First-principles data

compound & symmetry & functional & ω_min of the polar optical modes [1/cm] \\
\hline
AlCuF5 & C2/c, #15 & derived from displacements and Berry phases for the dielectric response (r2SCAN+U+rVV10) & 120 \\
CuNa2O4Ti & P-1, #2 & derived from displacements and Berry phases for the dielectric response (r2SCAN+U) & 111 \\